Calculated properties

compound; space group; system; functional; largest long-lived d-shell local moment in the paramagnetic state [μ_B]; largest instantaneous d-electron local moment [μ_B]; quasiparticle mass enhancement 1/Z
Hf4NiZn; Cmmm; cell parameters taken from Hf4PdZn; PBEsol+DMFT; 0.083; 1.027; 1.075